Q: What does LDA give for Rh substituting for Cu (next to 6 Ag and 6 Cu) in Ag3Cu2Al2 [R3m] (1 in 8) (remark: doubtful: it includes the strain energy of another functional's geometry)?
A: The substitution energy E_sub is 0.1 eV.

Task: estimate the HSE06 result for a neutral vacant Ir site in Y₃Ir₂Ga₉ [C2/m, no. 12] (28-atom supercell).
Answer: density of states N(E) averaged over approximately EF ± 0.4 eV 0.211 states/eV per atom

Task: estimate the SCAN+rVV10 result for Ba₄Ge₂O [P2₁/m, no. 11] (remark: doubtful: it includes the strain energy of another functional's geometry).
Answer: formation enthalpy -1.2 eV atom⁻¹

Task: estimate the r²SCAN result for Sb substituting for As (8-fold site) in Ca6As3O2 [Fmmm] (1 in 9).
Answer: lattice constant a 6.497 Å, b-axis length 6.498 Å, cell length c 23.73 Å, average of the 8 shortest interatomic distances from the doping site 3.122 Å and per-atom volume change ΔV/V0 1.686 %

Task: estimate the vdW-DF-C09 result for a neutral Ga vacancy in Mg2Ir2Ga [P4/mbm] (40-atom cell).
Answer: density of states N(E) averaged over approximately EF ± 0.4 eV 0.391 states/eV per atom

Task: estimate the r²SCAN result for a substitutional Ti impurity at the Ta site in cubic tantalum monocarbide (substitution level 1/27).
Answer: density of states N(E) averaged over approximately EF ± 0.4 eV 0.279 states/eV per atom

Q: What does SG4 give for a (110) film of VPd2Cu (about 8 Å thick, with Au for the outermost Cu)?
A: The density of states N(E) averaged over approximately EF ± 0.2 eV is 0.877 states/eV per atom.

Task: estimate the r2SCAN+rVV10 result for Ca substituting for Sr in SrCuCrAs2 [I-4m2] (1 in 5).
Answer: density of states N(E) averaged over approximately EF ± 0.4 eV 0.381 states/eV per atom, degree of spin polarisation around EF 89.64 %, net magnetic moment of the simulation cell (spin only) 15 μB and largest local spin magnetic moment μ_spin 3.244 μB

Task: estimate the PET-OMat-S (machine-learned potential) result for the (112̄0) surface of SrAs [P6̄m2, no. 187] (film thickness 9.6 Å).
Answer: surface formation energy 0.6 J m⁻²

Task: estimate the r²SCAN result for ordered Sr₀.₅Ca₀.₅B₂C₂ [I422, no. 97].
Answer: mean atomic volume 11 Å³/atom

Q: What does LDA give for Pt3Ge2 [Cmcm]?
A: The density of states N(E) averaged over approximately EF ± 0.4 eV is 0.401 states/eV per atom.

Task: estimate the HSE06 result for the (100) surface of Zr2Sn [P4/nmm] (10.2 Å film).
Answer: density of states N(E) averaged over approximately EF ± 0.2 eV 0.912 states/eV per atom

Q: What does optB88-vdW give for a neutral vacant P site (site 1 of 3) in La₂Ir₃NiP₄ [P4̄m2, no. 115] (40-atom simulation cell, with respect to the elemental phases) (remark: doubtful: it includes the strain energy of another functional's geometry)?
A: The defect formation enthalpy ΔHf is 1.8 eV.

Q: What does B3PW91 give for Li substituting for Si (site 1 of 2) in SiO2 [C2/m] (1 in 12)?
A: The calculated largest energy gap near the Fermi level is 3.847 eV, the calculated energy separation between the highest filled and lowest empty states is 1.438 eV, the net magnetic moment of the simulation cell (spin only) is 1 μB and the largest local spin magnetic moment μ_spin is 0.381 μB.
Measurements on undoped SiO2 (amorphous, fused silica) find a band gap of 9.0 eV (298 K).

Task: estimate the SG4 result for HfZrSe₃ [R3̄, no. 148].
Answer: density of states N(E) averaged over approximately EF ± 0.4 eV 0.489 states/eV per atom

Task: estimate the BEEF-vdW result for a neutral interstitial B atom in CrNi₃Te₄ [P4̄3m, no. 215] (32-atom simulation cell, with respect to the elemental phases) (remark: doubtful: it includes the strain energy of another functional's geometry).
Answer: defect formation enthalpy ΔHf 1.0 eV

Q: What does r2SCAN+D4 give for a substitutional P impurity at the O site in zinc peroxide [Pa3̄, no. 205] (substitution level 1/32)?
A: The net magnetic moment of the simulation cell (spin only) is 1 μB and the largest local spin magnetic moment μ_spin is 0.112 μB.

Task: estimate the HISS result for the (110) surface of BaVSn2F8 [P-1] (10.4 Å film) (remark: doubtful: the run may have ended in a false, metastable or unconverged electronic or spin state).
Answer: net spin moment 0.2 μB per atom

Q: What does r²SCAN give for a two-dimensional structure of ordered In₀.₇₅Ga₀.₂₅Te₀.₁₂₅Se₀.₈₇₅ (remark: doubtful)?
A: The EA is 4.1 eV.

Q: What does BLYP give for AgIn₈ [I4/mmm, no. 139] (remark: doubtful: it includes the strain energy of another functional's geometry)?
A: The formation enthalpy is 0.1 eV atom⁻¹.

Q: What does rVV10 give for a neutral vacant Cr site in CrRuFeGe [R3m, no. 160] (32-atom supercell) (remark: doubtful: the moment doesn't fit the electron count, so bands are partly filled on this k-mesh)?
A: The net magnetic moment of the simulation cell (spin only) is 1.748 μB and the largest local spin magnetic moment μ_spin is 1.719 μB.

Q: What does revM06 give for a substitutional Te impurity at the Br site (2-fold site) in Rb₂NaScBr₆ [I4/m, no. 87] (substitution level 1/30)?
A: The calculated energy separation between the highest filled and lowest empty states is 2.920 eV, the net magnetic moment of the simulation cell (spin only) is 1 μB and the largest local spin magnetic moment μ_spin is 0.599 μB.

Q: What does r²SCAN give for NiAuSnSb [P3m1]?
A: The lattice constant a is 4.138 Å and the cell length c is 5.359 Å.

Q: What does r2SCAN+rVV10 give for the (101̄1) surface of SrMn₂F₆ [P3̄1m, no. 162] (film thickness 7.0 Å)?
A: The calculated bandgap is 2.8 eV.

Task: estimate the PET-OMat-S (machine-learned potential) result for BaCa₃Pd [I4mm, no. 107].
Answer: mean atomic volume 40 Å³/atom

Q: What does r2SCANh give for Cr substituting for Mn in Sr2MnS2F2 [P-4m2] (1 in 4) (remark: doubtful)?
A: The calculated largest energy gap near the Fermi level is 1.555 eV.

Q: What does r2SCAN+D3(BJ) give for a substitutional Si impurity at the Ga site (12-fold site) in UIrGa₅ [P4/mmm, no. 123] (substitution level 1/20)?
A: The substitution energy E_sub is 0.1 eV.

Task: estimate the r2SCAN+rVV10 result for a substitutional Pb atom in bcc vanadium (substitution level 1/54) (remark: doubtful: it includes the strain energy of another functional's geometry).
Answer: substitution energy E_sub 0.0 eV

Task: estimate the GGA-PBEsol result for the (1 0 0) surface of LaCoGeN [P4/nmm, no. 129] (film thickness 5.7 Å).
Answer: net spin moment 0.1 μB per atom

Q: What does LDA give for a neutral H vacancy in BaGaGeH [P3m1] (36-atom cell, from the pure elements) (remark: doubtful: it includes the strain energy of another functional's geometry)?
A: The defect formation enthalpy ΔHf is 0.7 eV.

Q: What does HSE06 give for a substitutional Hf impurity at the In site in MgInAlTe₄ [I4̄, no. 82] (substitution level 1/5)?
A: The calculated largest energy gap near the Fermi level is 1.452 eV, the calculated energy separation between the highest filled and lowest empty states is 0.847 eV, the net magnetic moment of the simulation cell (spin only) is 1 μB and the largest local spin magnetic moment μ_spin is 0.618 μB.

Task: estimate the PBE0 result for a substitutional Al impurity at the Mo site (site 2 of 2) in ordered W₀.₅Mo₀.₅S₂ [R3m, no. 160] (doped with 16.7% aluminum) (remark: doubtful: the moment doesn't fit the electron count, so bands are partly filled on this k-mesh).
Answer: calculated energy separation between the highest filled and lowest empty states 0.000 eV, net magnetic moment of the simulation cell (spin only) 0.778 μB and largest local spin magnetic moment μ_spin 0.201 μB